{"formula": "Ga2AlAs3", "sg": "Imm2", "case": "(010) surface, 18.1 Å film", "xc": "GGA-PBEsol", "average nearest-neighbor distance ⟨dNN⟩ [Å]": 2.452, "film thickness (nucleus to nucleus) [Å]": 16.55, "minimum atomic pair distance r_min [Å]": 2.432}